Calculated properties

formula  symmetry  system  method  computed E$_{gap}$ [eV]  expt.
Mg$_{2}$Si  Fm$\bar{3}$m  ε_[111] = -1%, uniaxial  GLLB-SC  0.56  unstrained Mg2Si (Fm-3m): band gap = 0.8 eV (approximate value)
MoCl$_{6}$  P$\bar{3}$1m  -  HSE06+D3  1.98  -
NaBaZr2O6  P4/mmm  on the lattice of NaBaNb2O6  DFT (r2SCAN)  0.00  -
AgMnInTe3  P1  +3% biaxial strain in the (100) plane, other dimensions held  PBEsol+DMFT  0.58  -
ZnTe  P-3m1  -  HSE06+D3(BJ)  1.75  ZnTe (phase not stated): band gap = 2.38 eV (77 K)
Li$_{5}$NBr$_{2}$  Immm  +1.12% [010]/[100] shear strain  DFT (LDA)  2.12  -
Si$_{11}$C  P3m1  -  DFT (r2SCAN)  0.00  -
MgZn$_{4}$Se$_{2}$STe$_{2}$  Cm  -  HISS+SOC  2.43  -